DFT results

With r2SCAN with HSE06's shift, we obtain for a-Sn21.4Al14.3O64.3 (remark: a learned potential made the glass) a computed Tauc optical gap of 2.99 eV and a n at 633 nm of 1.934.

Calculations on a-In26.8Sn11O62.2 with r2SCAN+rVV10 (remark: a learned potential made the glass) yield a gravimetric density of 6.826 g/cm3, a Young's modulus of elasticity of 121 GPa, an average cation coordination number of 5.78, an average bond length d_avg of 2.142 Å and an energy of formation of -1.78 eV/atom.

Calculations on a-Hf18.3Si8.1La3.7Ti3.7O66 with r2SCAN+rVV10 (remark: a learned potential made the glass) yield a gravimetric density of 6.639 g/cm3, a Young's modulus of elasticity of 108 GPa, an average cation coordination number of 5.66, an average bond length d_avg of 2.068 Å and an energy of formation of -3.49 eV/atom.

Calculations on a-InAsTeSe (atomic ratio In:As:Te:Se = 17:21:9:53) with r2SCAN+rVV10 (remark: a learned potential made the glass) yield a gravimetric density of 5.117 g/cm3, a Young's modulus of elasticity of 24.8 GPa, an average CN of 3.03, an average bond length d_avg of 2.612 Å and an energy of formation of -0.238 eV/atom.

With r2SCAN+D3, we obtain for a-GeSe4 (remark: a learned potential made the glass) a ΔE_f of -0.0902 eV/atom.

Calculations on a-Zr11.4Hf9.3Y7.3Ti6.6O65.5 with r2SCAN+rVV10 (remark: a learned potential made the glass) yield a gravimetric density of 6.294 g/cm3, a Young's modulus of elasticity of 135 GPa, an average cation coordination number of 6.39, an average bond length d_avg of 2.136 Å and an energy of formation of -3.66 eV/atom.

With r2SCAN with HSE06's shift, we obtain for a-Zn36.4Ge9.1O54.5 (remark: a learned potential made the glass) a n at 633 nm of 1.956.

Calculations on a-Ti17.2Hf11.3Al5.8O65.7 with DFT-r2SCAN (remark: a learned potential made the glass) yield a static dielectric constant ε_0 of 23.5.

With DFT-r2SCAN, we obtain for a-Si20.5B8Ti6.2O65.3 (remark: a learned potential made the glass) a static dielectric constant ε_0 of 4.47.

With r2SCAN with HSE06's shift, we obtain for a-Al15.1Hf15.1Ti5.7O64.2 (remark: a learned potential made the glass) a computed Tauc optical gap of 4.47 eV and a n at 633 nm of 1.984.

Calculations on a-Ta21.4Hf5.6Nb2.3O70.6 with r2SCAN with HSE06's shift (remark: a learned potential made the glass) yield a computed Tauc optical gap of 4.56 eV and a n at 633 nm of 2.114.

Calculations on a-In16.6Ga15.5Sn6.6O61.3 with DFT-r2SCAN (remark: a learned potential made the glass) yield a static dielectric constant ε_0 of 14.8.

Calculations on a-Hf24Lu8.3Zr2.4O65.3 with r2SCAN+rVV10 (remark: a learned potential made the glass) yield a gravimetric density of 9.012 g/cm3, a Young's modulus of elasticity of 134 GPa, an average cation coordination number of 6.40, an average bond length d_avg of 2.141 Å and an energy of formation of -3.73 eV/atom.

Calculations on a-GeAsS (atomic ratio Ge:As:S = 27:34:39) with r2SCAN with HSE06's shift (remark: a learned potential made the glass) yield a n at 1550 nm of 2.951.

With DFT-r2SCAN, we obtain for FeTiB metallic glass (atomic ratio Fe:Ti:B = 58:20:22) (remark: a learned potential made the glass) a gravimetric density of 6.551 g/cm3, an average CN of 12.0, an average bond length d_avg of 2.521 Å and an energy of formation of -0.0942 eV/atom.

Calculations on a-Ta19.8Pb10.6Al3.8O65.8 with r2SCAN with HSE06's shift (remark: a learned potential made the glass) yield a computed Tauc optical gap of 4.42 eV and a n at 633 nm of 2.085.

Calculations on amorphous Si65Ba35 oxide with r2SCAN with HSE06's shift (remark: a learned potential made the glass) yield a computed Tauc optical gap of 6.16 eV and a n at 633 nm of 1.619.

With r2SCAN with HSE06's shift, we obtain for amorphous Si75Mg25 oxide (remark: a learned potential made the glass) a computed Tauc optical gap of 6.44 eV and a n at 633 nm of 1.524.

Calculations on NiY metallic glass with DFT-r2SCAN (remark: a learned potential made the glass) yield a gravimetric density of 6.034 g/cm3, an average CN of 11.7, an average bond length d_avg of 3.042 Å and an energy of formation of -0.279 eV/atom.

Calculations on a-Ga19.8Zn9.5In9.1Sn2.9O58.7 with r2SCAN with HSE06's shift (remark: a learned potential made the glass) yield a n at 633 nm of 1.979.

Calculations on a-Ti20Hf6.2Nb4.9Ga1.6O67.2 with DFT-r2SCAN (remark: a learned potential made the glass) yield a static dielectric constant ε_0 of 29.8.

With DFT-r2SCAN, we obtain for amorphous Y45Nb29Hf26 oxide (remark: a learned potential made the glass) a static dielectric constant ε_0 of 18.2.

Calculations on amorphous Hf86Zr14 oxynitride with 22% N with r2SCAN with HSE06's shift (remark: a learned potential made the glass) yield a computed Tauc optical gap of 3.82 eV and a n at 633 nm of 2.301.

With r2SCAN+rVV10, we obtain for amorphous In14As5Se72Te9 (remark: a learned potential made the glass) a gravimetric density of 4.947 g/cm3, a Young's modulus of elasticity of 20.8 GPa, an average CN of 2.73, an average bond length d_avg of 2.582 Å and an energy of formation of -0.150 eV/atom.

With r2SCAN+rVV10, we obtain for a-GeSbTeSe (atomic ratio Ge:Sb:Te:Se = 43:20:19:18) (remark: a learned potential made the glass) a gravimetric density of 5.405 g/cm3, a Young's modulus of elasticity of 33.7 GPa, an average CN of 3.14, an average bond length d_avg of 2.628 Å and an energy of formation of 0.0275 eV/atom.

Calculations on amorphous In40Ga36Zn24 oxide with r2SCAN with HSE06's shift (remark: a learned potential made the glass) yield a n at 633 nm of 2.025.

With r2SCAN with HSE06's shift, we obtain for a-Hf30.2Al3.7O66 (remark: a learned potential made the glass) a computed Tauc optical gap of 5.47 eV and a n at 633 nm of 2.049.

With DFT-r2SCAN, we obtain for a-In22.6Sn11.9Zn3.8O61.6 (remark: a learned potential made the glass) a static dielectric constant ε_0 of 17.2.

With DFT-r2SCAN, we obtain for a-Si–Y–Al–O–N (25.6 at.% Si, 7.1 at.% Y, 4.5 at.% Al, 51.5 at.% O and 11.3 at.% N) (remark: a learned potential made the glass) a static dielectric constant ε_0 of 7.94.

Calculations on a-Zr20Ti13.3O66.7 with r2SCAN+rVV10 (remark: a learned potential made the glass) yield a gravimetric density of 4.877 g/cm3, a Young's modulus of elasticity of 136 GPa, an average cation coordination number of 6.21, an average bond length d_avg of 2.069 Å and an energy of formation of -3.51 eV/atom.

With r2SCAN+rVV10, we obtain for amorphous Si50C36N14 at 2.302 g/cm³ (remark: a learned potential made the glass) a Young's modulus of elasticity of 171 GPa, an average bond length d_avg of 1.916 Å, an energy of formation of 0.0618 eV/atom and a calculated pressure of -9.3 GPa.

Calculations on a-FeSiB (atomic ratio Fe:Si:B = 58:11:31) with DFT-r2SCAN (remark: a learned potential made the glass) yield a gravimetric density of 6.666 g/cm3, an average CN of 11.6, an average bond length d_avg of 2.386 Å and an energy of formation of -0.0401 eV/atom.